DFT results

formula, functional, remark, diffusion barrier of the Pd_CuV_Cu pair [eV]
bulk diffusion of Pd in Cu, RPBE, the same calculation in r2SCAN missed its lab check, 0.84